Relaxed structures from a DFT study of an N dangling bond (backed by two Si) near the interface of Si3N4 on Si(001)

They can include metastable forms and reference structures, such as a clean host or a free molecule. Learned potentials proposed many of the starting structures, and made any amorphous part.

A reaction's end (H19N72Si163, charge -1), relaxed in r2SCAN:
254
Lattice="11.5491 0 0 0 11.5491 0 0.5542 0.4135 28.1478" pbc="T T T"
Si 6.541 9 0.012
N 6.868 3.579 0.051
N 11.418 5.025 0.094
N 6.537 10.69 0.067
H 0.124 5.99 0.267
N 4.034 3.939 0.477
N 4.007 11.487 0.686
Si 9.711 0.45 0.793
Si 9.933 4.559 0.974
Si 9.699 8.484 0.968
Si 2.478 3.44 1.156
Si 5.636 3.82 1.228
Si 2.797 7.723 1.345
Si 2.439 11.419 1.292
Si 5.593 11.479 1.354
Si 5.2 7.876 1.539
Si 9.947 2.364 2.22
Si 2.118 5.653 2.35
Si 9.759 6.393 2.371
Si 5.871 5.841 2.498
Si 9.609 10.203 2.503
Si 5.943 1.93 2.586
Si 2.064 9.58 2.639
Si 2.231 1.774 2.709
Si 5.72 9.736 2.898
Si 8.003 2.155 3.719
Si 0.17 6.053 3.707
Si 0.177 2.149 3.797
Si 7.859 6.051 3.768
Si 11.585 9.848 3.828
Si 3.959 5.781 3.889
Si 7.8 9.837 3.963
Si 4.106 1.933 4.067
Si 3.832 9.742 4.19
Si 0.156 4.107 5.119
Si 7.908 4.075 5.112
Si 0.14 0.221 5.207
Si 7.876 0.265 5.227
Si 0.129 7.899 5.181
Si 4.024 3.933 5.303
Si 3.938 7.716 5.309
Si 7.838 7.878 5.25
Si 3.983 0.114 5.493
Si 9.802 4.058 6.524
Si 9.786 0.179 6.611
Si 2.042 4.037 6.567
Si 6 4.029 6.56
Si 2.011 7.847 6.615
Si 5.913 7.835 6.602
Si 9.778 7.84 6.583
Si 1.995 0.198 6.693
Si 5.993 0.182 6.684
Si 9.793 2.151 7.925
Si 5.962 2.144 7.98
Si 2.025 2.153 7.986
Si 2.041 5.934 7.965
Si 5.951 5.928 7.962
Si 9.788 5.936 7.959
Si 2.052 9.765 7.98
Si 5.959 9.753 7.977
Si 9.788 9.765 7.961
Si 7.892 2.149 9.323
Si 3.994 2.153 9.296
Si 7.864 5.942 9.327
Si 11.698 5.93 9.344
Si 3.994 5.953 9.291
Si 7.868 9.737 9.348
Si 4.006 9.772 9.308
Si 11.674 2.151 9.352
Si 11.702 9.743 9.358
Si 4.008 0.183 10.597
Si 7.88 0.182 10.609
Si 11.707 0.175 10.629
Si 3.989 4.067 10.685
Si 7.866 4.061 10.726
Si 11.708 4.059 10.748
Si 4.005 7.844 10.702
Si 7.86 7.816 10.748
Si 11.716 7.815 10.752
Si 5.939 0.221 11.927
Si 2.096 0.203 11.96
Si 9.791 11.671 11.971
Si 2.104 4.077 12.103
Si 5.902 4.081 12.052
Si 9.789 4.07 12.096
Si 2.11 7.829 12.125
Si 5.907 7.827 12.106
Si 9.787 7.782 12.113
Si 5.877 2.123 13.32
Si 9.805 2.057 13.271
Si 2.07 9.854 13.333
Si 5.97 9.869 13.282
Si 2.143 2.1 13.357
Si 9.793 9.756 13.358
Si 2.138 5.93 13.606
Si 5.876 5.911 13.566
Si 9.799 5.916 13.598
Si 7.852 2.019 14.531
Si 11.728 2.02 14.599
Si 4.042 10.018 14.578
Si 7.86 9.736 14.679
Si 11.706 9.776 14.718
Si 4.023 2.192 14.797
Si 7.809 5.845 14.924
Si 11.762 5.922 14.991
Si 4.024 5.925 15.121
Si 7.856 11.717 15.923
Si 4.124 8.219 15.981
Si 11.646 11.722 16.027
Si 4.016 0.278 16.13
Si 7.877 3.742 16.078
Si 11.729 3.788 16.102
Si 7.775 7.865 16.151
Si 11.847 7.975 16.249
Si 4.005 3.807 16.578
H 9.62 9.785 17.126
Si 9.688 0.676 17.289
Si 9.809 3.151 17.284
Si 9.749 8.297 17.308
Si 2.366 8.676 17.407
Si 6.037 11.702 17.386
Si 1.999 11.784 17.406
Si 5.914 8.531 17.471
Si 6.186 3.222 17.643
Si 1.824 3.311 17.738
N 6.082 10.135 18.183
N 2.123 10.244 18.265
N 6.296 1.555 18.443
N 1.641 1.64 18.483
N 2.78 7.437 18.562
N 5.666 7.381 18.749
H 6.394 6.674 18.815
N 9.826 3.995 18.87
N 6.67 4.339 18.941
N 1.359 4.531 18.942
H 11.6 7.184 18.92
H 6.814 10.1 18.903
N 4.037 5.103 19.437
Si 4.191 6.836 19.422
N 11.148 9.887 19.435
Si 9.943 11.151 19.405
Si 1.37 7.334 19.565
Si 9.841 8.708 19.611
Si 8.246 4.064 19.669
Si 11.353 4.246 19.759
Si 1.258 10.146 19.801
Si 0.801 1.366 20.056
N 8.767 10.069 20.116
N 10.686 0.87 20.223
Si 6.434 1.685 20.205
Si 5.39 4.304 20.189
Si 2.493 4.893 20.276
H 10.065 1.647 20.424
N 7.847 2.614 20.605
N 1.648 8.735 20.569
N 5.124 2.705 20.683
N 0.534 2.926 20.657
N 1.771 6.333 20.836
H 4.004 10.263 20.84
N 1.603 11.532 20.809
N 9.319 7.748 20.973
H 6.171 8.657 20.975
N 8.418 5.043 21.081
N 4.178 7.173 21.192
N 10.981 5.069 21.262
N 5.995 0.547 21.464
H 6.546 5.791 21.608
Si 2.606 7.733 21.553
Si 8.371 9.201 21.593
N 5.805 5.104 21.663
Si 9.622 6.143 21.68
N 6.643 9.2 21.696
N 3.12 4.369 21.817
N 3.999 10.379 21.855
Si 11.287 3.494 22.048
Si 8.328 3.581 21.99
Si 4.898 1.787 22.137
Si 4.312 5.704 22.225
Si 2.673 11.462 22.231
N 3.185 1.567 22.341
Si 5.716 10.55 22.253
N 9.822 2.785 22.366
H 11.619 8.762 22.52
Si 2.538 3.097 22.843
H 11.077 11.58 22.781
N 11.334 7.948 23.054
N 2.445 8.075 23.142
N 0.852 3.038 23.222
N 8.999 9.515 23.212
N 9.312 6.398 23.412
N 8.276 0.911 23.739
N 8.02 3.789 23.699
N 5.462 2.023 23.779
Si 9.84 8.063 23.834
N 2.122 10.832 23.805
N 10.935 11.513 23.788
Si 9.14 2.386 23.881
N 4.244 5.945 23.926
Si 1.132 7.415 23.948
N 6.082 10.805 23.936
N 1.389 5.772 24.098
Si 9.268 11.066 24.14
Si 2.679 9.251 24.349
Si 6.642 0.864 24.354
N 3.126 3.509 24.376
H 4.452 7.949 24.395
H 0.629 5.259 24.538
Si 8.407 5.31 24.478
Si 12.017 2.727 24.849
Si 2.858 5.18 24.752
N 4.299 8.877 24.781
Si 0.827 11.536 24.775
N 7.068 6.304 24.879
Si 5.525 5.636 25.024
N 10.302 2.489 25.064
Si 4.513 2.771 25.084
N 1.409 8.424 25.338
Si 5.565 9.866 25.3
N 1.344 1.475 25.533
N 10.101 8.379 25.557
N 5.28 4.134 25.787
N 8.861 10.837 25.817
N 11.96 4.071 25.905
N 6.701 1.027 26.033
N 9.124 4.864 26.009
N 11.889 10.707 26.136
Si 10.317 3.7 26.25
N 6.994 8.861 26.272
Si 11.661 9.03 26.265
Si 8.827 9.238 26.345
N 3.989 1.78 26.389
Si 6.786 7.097 26.436
N 2.837 5.312 26.489
N 4.854 10.762 26.512
N 5.218 6.51 26.572
Si 8.032 0.421 26.965
Si 2.361 1.692 26.962
H 4.136 10.257 27.016
Si 4.468 5.046 27.072
Si 5.233 0.812 27.152
Si 1.433 4.557 27.166
H 10.277 3.253 27.638
Si 8.601 5.103 27.679
N 7.827 6.611 27.669
Si 11.976 11.074 27.817
N 9.071 1.326 27.87
N 2.055 3.167 27.957
N 11.589 9.247 28.027
N 1.989 11.874 28.008
H 6.054 1.782 28.058
H 7.69 3.011 28.078
H 8.399 7.35 28.068
H 2.956 8.334 28.069
N 8.833 9.043 28.063

A reaction's end (H19N72Si163, charge -1), relaxed in r2SCAN:
254
Lattice="11.5491 0 0 0 11.5491 0 0.5542 0.4135 28.1478" pbc="T T T"
N 6.784 3.68 0.019
Si 6.567 8.981 0.027
N 11.418 5.024 0.103
N 6.537 10.675 0.099
H 0.133 5.982 0.297
N 4.012 4.007 0.511
N 4.122 0.096 0.594
Si 9.743 0.439 0.805
Si 9.907 4.554 0.951
Si 9.722 8.485 0.969
Si 2.474 3.473 1.159
Si 5.667 3.882 1.207
Si 2.525 11.486 1.25
Si 2.822 7.727 1.342
Si 5.639 11.426 1.421
Si 5.224 7.857 1.546
Si 9.954 2.375 2.208
Si 2.114 5.673 2.365
Si 9.754 6.388 2.361
Si 5.976 1.96 2.547
Si 9.642 10.204 2.503
Si 5.869 5.847 2.55
Si 2.14 9.624 2.6
Si 2.263 1.8 2.705
Si 5.727 9.693 2.935
Si 8.018 2.164 3.709
Si 0.163 6.069 3.704
Si 0.19 2.151 3.781
Si 7.87 6.068 3.781
Si 0.089 9.876 3.797
Si 3.951 5.803 3.912
Si 7.829 9.849 3.965
Si 4.148 1.939 4.05
Si 3.842 9.749 4.22
Si 0.173 4.113 5.106
Si 7.921 4.082 5.109
Si 0.158 0.234 5.2
Si 7.887 0.282 5.222
Si 0.153 7.923 5.164
Si 4.038 3.937 5.299
Si 3.936 7.722 5.336
Si 7.853 7.893 5.259
Si 3.995 0.137 5.495
Si 9.818 4.064 6.515
Si 9.8 0.188 6.604
Si 2.054 4.04 6.562
Si 6.013 4.038 6.557
Si 5.924 7.847 6.608
Si 2.01 7.859 6.629
Si 9.801 7.867 6.575
Si 2.005 0.209 6.694
Si 6.006 0.192 6.684
Si 9.805 2.159 7.92
Si 9.804 5.949 7.944
Si 2.032 2.163 7.987
Si 5.971 2.154 7.979
Si 2.048 5.937 7.964
Si 5.961 5.935 7.961
Si 2.055 9.779 7.986
Si 5.965 9.765 7.979
Si 9.799 9.78 7.962
Si 4.002 2.161 9.295
Si 7.902 2.156 9.319
Si 11.705 5.936 9.342
Si 4.003 5.96 9.29
Si 7.879 5.951 9.318
Si 7.876 9.748 9.347
Si 4.012 9.781 9.31
Si 11.68 2.158 9.352
Si 11.708 9.755 9.364
Si 4.011 0.193 10.597
Si 7.885 0.191 10.608
Si 11.71 0.185 10.634
Si 3.994 4.074 10.684
Si 7.874 4.07 10.72
Si 11.711 4.066 10.748
Si 7.866 7.824 10.743
Si 4.009 7.851 10.701
Si 11.72 7.822 10.751
Si 5.943 0.229 11.926
Si 2.1 0.21 11.961
Si 5.909 4.088 12.047
Si 9.792 11.678 11.972
Si 2.107 4.083 12.101
Si 9.792 4.075 12.096
Si 2.114 7.835 12.124
Si 5.912 7.832 12.103
Si 9.791 7.787 12.112
Si 5.878 2.131 13.317
Si 9.803 2.063 13.272
Si 2.071 9.859 13.332
Si 5.972 9.874 13.279
Si 2.144 2.107 13.357
Si 9.793 9.762 13.357
Si 2.138 5.934 13.605
Si 5.878 5.916 13.563
Si 9.799 5.922 13.598
Si 7.851 2.023 14.531
Si 11.726 2.025 14.597
Si 4.043 10.023 14.576
Si 7.859 9.74 14.678
Si 11.706 9.78 14.716
Si 4.023 2.196 14.796
Si 7.808 5.848 14.923
Si 11.761 5.926 14.99
Si 4.024 5.928 15.119
Si 7.851 11.721 15.924
Si 4.121 8.222 15.978
Si 11.642 11.726 16.024
Si 4.013 0.281 16.128
Si 7.871 3.744 16.079
Si 11.723 3.792 16.101
Si 7.77 7.869 16.149
Si 11.842 7.98 16.247
Si 3.999 3.807 16.578
H 9.614 9.789 17.126
Si 9.683 0.679 17.287
Si 9.802 3.154 17.284
Si 9.743 8.301 17.306
Si 2.361 8.678 17.403
Si 6.031 11.703 17.388
Si 1.994 11.786 17.404
Si 5.909 8.531 17.471
Si 6.178 3.222 17.644
Si 1.815 3.309 17.737
N 6.077 10.135 18.183
N 2.116 10.246 18.263
N 6.286 1.554 18.448
N 1.632 1.639 18.484
N 2.775 7.432 18.552
N 5.658 7.378 18.746
H 6.389 6.675 18.817
N 9.817 3.996 18.871
N 6.66 4.338 18.942
N 1.348 4.525 18.942
H 11.591 7.178 18.905
H 6.811 10.1 18.902
N 4.027 5.098 19.435
Si 4.184 6.831 19.416
N 11.138 9.889 19.434
Si 9.933 11.153 19.402
Si 1.36 7.329 19.549
Si 9.83 8.71 19.61
Si 8.237 4.065 19.67
Si 11.342 4.245 19.762
Si 1.249 10.146 19.797
Si 0.79 1.365 20.056
N 8.755 10.072 20.114
N 10.675 0.869 20.224
Si 6.425 1.685 20.211
Si 5.381 4.302 20.189
Si 2.483 4.889 20.272
H 10.055 1.646 20.427
N 7.837 2.616 20.606
N 1.639 8.729 20.554
N 5.115 2.704 20.691
N 0.519 2.923 20.66
N 1.756 6.329 20.823
H 4 10.27 20.842
N 1.595 11.532 20.81
N 9.308 7.751 20.973
H 6.152 8.657 20.994
N 8.406 5.045 21.082
N 4.165 7.169 21.188
N 10.966 5.066 21.266
N 5.992 0.552 21.48
Si 2.59 7.725 21.538
H 6.535 5.788 21.612
Si 8.361 9.205 21.594
N 5.793 5.102 21.663
Si 9.61 6.146 21.684
N 6.633 9.206 21.705
N 3.105 4.369 21.817
N 3.991 10.386 21.857
Si 8.313 3.584 21.992
Si 4.893 1.79 22.148
Si 11.266 3.488 22.05
Si 4.3 5.7 22.225
Si 2.664 11.466 22.233
Si 5.706 10.556 22.262
N 3.178 1.57 22.353
N 9.801 2.776 22.371
H 11.615 8.772 22.517
Si 2.518 3.101 22.846
H 11.064 11.562 22.789
N 11.325 7.959 23.049
N 2.424 8.072 23.122
N 0.834 3.039 23.223
N 8.986 9.527 23.212
N 9.305 6.408 23.413
N 8.002 3.799 23.697
N 8.241 0.932 23.803
N 5.454 2.024 23.8
Si 9.834 8.072 23.832
N 2.115 10.831 23.807
N 10.918 11.513 23.797
Si 9.117 2.405 23.896
N 4.236 5.938 23.925
Si 1.12 7.418 23.943
N 6.063 10.803 23.957
N 1.374 5.776 24.1
H 4.457 7.915 24.238
Si 9.249 11.077 24.151
Si 2.687 9.24 24.327
Si 6.607 0.856 24.4
N 3.102 3.518 24.379
Si 8.402 5.315 24.486
H 0.618 5.266 24.553
N 4.322 8.817 24.684
Si 2.846 5.193 24.759
Si 0.815 11.536 24.779
Si 11.988 2.74 24.851
N 7.053 6.303 24.861
Si 5.515 5.634 25.033
N 10.283 2.501 25.069
Si 4.488 2.783 25.076
N 1.419 8.428 25.332
Si 5.577 9.777 25.271
N 1.31 1.482 25.532
N 10.111 8.396 25.551
N 5.246 4.134 25.801
N 8.833 10.841 25.815
N 11.945 4.078 25.912
N 9.114 4.871 26.007
N 6.607 0.945 26.12
N 11.899 10.709 26.15
N 3.946 1.712 26.317
Si 10.293 3.708 26.268
N 6.993 8.868 26.258
Si 11.675 9.031 26.267
Si 8.834 9.245 26.338
Si 6.806 7.096 26.424
N 2.83 5.338 26.492
N 4.751 10.588 26.488
N 5.232 6.521 26.576
Si 2.329 1.708 26.943
Si 5.081 0.626 27.014
H 4.055 10.042 26.978
Si 8.03 11.944 27.005
Si 4.466 5.074 27.094
Si 1.426 4.571 27.162
H 10.267 3.227 27.643
N 7.913 6.684 27.603
Si 8.535 5.093 27.687
H 6.317 2.601 27.756
Si 12.012 11.065 27.834
N 9.121 1.26 27.859
N 2.072 3.176 27.939
H 8.537 7.404 27.937
H 5.661 2.298 27.994
N 11.621 9.235 28.033
N 2.041 11.875 27.992
H 2.984 8.332 28.063
N 8.862 9.087 28.056

A reaction's end (H19N72Si163, charge -1), relaxed in r2SCAN:
254
Lattice="11.5491 0 0 0 11.5491 0 0.5542 0.4135 28.1478" pbc="T T T"
H 0.208 6.165 0.109
Si 6.563 8.955 0.052
N 6.535 10.642 0.111
N 4.063 3.921 0.454
N 4.149 0.225 0.569
Si 9.683 0.543 0.825
Si 10.067 4.627 0.92
Si 9.714 8.518 0.992
Si 2.493 3.479 1.138
Si 5.684 3.794 1.198
Si 2.537 11.549 1.24
Si 2.818 7.737 1.33
Si 5.639 11.423 1.414
Si 5.215 7.828 1.551
H 8.532 3.523 2.143
Si 9.844 2.55 2.178
Si 2.127 5.671 2.336
Si 9.783 6.413 2.357
Si 5.899 5.795 2.5
Si 9.609 10.268 2.502
Si 6.032 1.908 2.584
Si 2.149 9.654 2.57
Si 2.242 1.832 2.706
Si 5.715 9.678 2.931
Si 0.132 2.16 3.737
Si 0.181 6.061 3.695
Si 8.043 2.005 3.814
Si 7.895 5.984 3.752
Si 0.082 9.896 3.77
Si 3.971 5.76 3.877
Si 4.149 1.926 4.028
Si 7.813 9.826 3.984
Si 3.829 9.729 4.213
Si 7.919 3.999 5.105
Si 0.167 4.097 5.095
Si 0.159 7.928 5.14
Si 0.118 0.246 5.181
Si 7.848 7.832 5.225
Si 7.807 0.192 5.341
Si 4.042 3.912 5.292
Si 3.941 7.689 5.311
Si 3.978 0.12 5.486
Si 2.049 4.02 6.547
Si 9.812 4.034 6.511
Si 9.798 7.84 6.55
Si 9.78 0.148 6.619
Si 6.016 4.001 6.552
Si 2.012 7.839 6.61
Si 5.923 7.809 6.595
Si 1.976 0.198 6.671
Si 5.939 0.12 6.754
Si 9.798 2.131 7.916
Si 9.802 5.926 7.929
Si 2.023 2.143 7.977
Si 5.952 2.122 7.986
Si 2.043 5.918 7.951
Si 5.953 5.901 7.954
Si 5.924 9.698 8.012
Si 9.795 9.742 7.959
Si 2.051 9.76 7.969
Si 3.987 2.138 9.297
Si 7.893 2.132 9.313
Si 11.674 2.133 9.346
Si 3.994 5.937 9.284
Si 7.875 5.932 9.306
Si 11.7 5.915 9.332
Si 3.982 9.736 9.331
Si 7.865 9.717 9.341
Si 11.705 9.721 9.354
Si 4.001 0.165 10.595
Si 7.878 0.166 10.599
Si 11.706 0.157 10.622
Si 11.705 4.045 10.739
Si 3.981 4.054 10.682
Si 7.867 4.051 10.71
Si 3.988 7.814 10.715
Si 7.858 7.799 10.74
Si 11.718 7.795 10.748
Si 5.937 0.208 11.918
Si 2.091 0.187 11.957
Si 5.902 4.072 12.039
Si 9.788 11.657 11.961
Si 2.097 4.066 12.1
Si 9.786 4.058 12.087
Si 2.101 7.805 12.136
Si 5.904 7.811 12.1
Si 9.785 7.768 12.106
Si 9.799 2.045 13.26
Si 5.874 2.113 13.307
Si 2.064 9.839 13.331
Si 5.966 9.856 13.273
Si 2.136 2.087 13.351
Si 9.788 9.745 13.35
Si 2.128 5.912 13.612
Si 5.872 5.899 13.56
Si 9.794 5.905 13.592
Si 7.847 2.009 14.522
Si 11.72 2.011 14.59
Si 4.039 10.01 14.57
Si 7.855 9.728 14.672
Si 11.699 9.768 14.714
Si 4.019 2.183 14.786
Si 7.803 5.836 14.918
Si 11.751 5.913 14.992
Si 4.02 5.915 15.117
Si 7.847 11.71 15.918
Si 4.117 8.213 15.974
Si 11.637 11.716 16.02
Si 4.011 0.272 16.123
Si 7.87 3.731 16.068
Si 11.718 3.78 16.094
Si 7.768 7.858 16.145
Si 11.835 7.97 16.247
Si 3.998 3.797 16.568
H 9.609 9.783 17.128
Si 9.679 0.672 17.283
Si 9.799 3.145 17.277
Si 9.737 8.295 17.308
Si 2.356 8.677 17.396
Si 6.029 11.696 17.384
Si 1.991 11.783 17.396
Si 5.908 8.527 17.462
Si 6.178 3.212 17.634
Si 1.815 3.307 17.726
N 6.073 10.129 18.18
N 2.112 10.245 18.259
N 6.289 1.546 18.447
N 1.632 1.638 18.477
N 2.773 7.437 18.552
N 5.663 7.376 18.742
H 6.382 6.659 18.793
N 9.816 3.998 18.861
N 6.661 4.335 18.929
N 1.35 4.53 18.931
H 11.589 7.185 18.909
H 6.807 10.093 18.899
N 4.029 5.104 19.424
Si 4.185 6.838 19.406
N 11.135 9.892 19.439
Si 9.931 11.157 19.4
Si 1.36 7.337 19.548
Si 9.825 8.716 19.611
Si 8.238 4.07 19.659
Si 11.343 4.251 19.747
Si 1.249 10.15 19.794
Si 0.79 1.368 20.046
N 8.752 10.08 20.12
N 10.677 0.871 20.222
Si 6.431 1.686 20.207
Si 5.382 4.302 20.173
Si 2.484 4.898 20.257
H 10.058 1.651 20.416
N 7.838 2.623 20.601
N 0.516 2.928 20.645
N 1.64 8.736 20.556
N 5.119 2.706 20.686
N 1.758 6.334 20.82
N 1.599 11.537 20.806
H 4.019 10.265 20.863
N 9.308 7.764 20.98
H 6.144 8.668 21.028
N 8.409 5.054 21.072
N 4.167 7.179 21.179
N 10.966 5.072 21.255
N 6.006 0.56 21.492
Si 2.589 7.729 21.538
N 5.801 5.108 21.643
H 6.546 5.791 21.583
Si 8.362 9.219 21.602
Si 9.611 6.155 21.675
N 6.635 9.218 21.732
N 3.115 4.379 21.8
N 4.002 10.399 21.876
Si 11.265 3.492 22.034
Si 8.316 3.594 21.982
Si 4.9 1.795 22.144
Si 4.312 5.71 22.201
Si 2.667 11.476 22.228
N 3.185 1.579 22.346
Si 5.715 10.573 22.288
N 9.8 2.776 22.359
H 11.616 8.796 22.521
Si 2.526 3.113 22.823
H 11.039 11.564 22.795
N 11.326 7.985 23.055
N 2.426 8.089 23.122
N 0.843 3.052 23.2
N 8.98 9.544 23.226
N 9.312 6.423 23.406
N 8.012 3.816 23.691
N 8.236 0.949 23.847
N 5.454 2.03 23.8
Si 9.834 8.091 23.835
N 2.114 10.846 23.804
N 10.908 11.523 23.805
Si 9.122 2.418 23.888
N 4.256 5.955 23.9
Si 1.121 7.44 23.945
N 6.068 10.822 23.994
N 1.386 5.798 24.083
H 4.455 7.926 24.232
Si 9.242 11.087 24.178
Si 2.686 9.257 24.326
Si 6.6 0.882 24.436
N 3.109 3.536 24.354
H 0.633 5.277 24.528
Si 8.417 5.332 24.473
Si 2.863 5.213 24.723
N 4.32 8.824 24.689
Si 12.006 2.758 24.826
Si 0.815 11.553 24.773
N 7.072 6.313 24.872
N 10.302 2.523 25.043
Si 5.529 5.645 25.011
Si 4.487 2.799 25.058
N 1.417 8.451 25.336
Si 5.574 9.772 25.288
N 1.315 1.501 25.518
N 10.108 8.415 25.557
N 5.275 4.136 25.767
N 8.814 10.848 25.85
N 11.97 4.096 25.887
N 9.146 4.902 25.991
N 11.898 10.737 26.147
N 6.574 1.01 26.175
Si 10.325 3.73 26.231
N 3.933 1.75 26.312
N 6.993 8.847 26.278
Si 11.674 9.061 26.276
N 2.869 5.348 26.449
Si 6.805 7.078 26.441
Si 8.828 9.239 26.361
N 4.739 10.591 26.501
N 5.233 6.511 26.566
Si 2.31 1.751 26.939
Si 5.034 0.64 26.999
H 4.052 10.037 26.997
Si 7.992 11.943 27.03
Si 1.454 4.634 27.122
Si 4.484 5.05 27.06
H 10.249 3.212 27.584
Si 8.642 5.1 27.684
N 7.845 6.603 27.675
Si 11.98 11.128 27.829
N 9.007 1.341 27.899
N 2.063 3.231 27.921
H 2.995 8.326 28.043
N 11.599 9.289 28.039
N 2.03 11.924 27.993
H 7.756 3.008 28.053
N 7.42 3.978 28.107
N 12.031 5.616 28.116
H 8.423 7.337 28.071
N 8.848 9.032 28.07
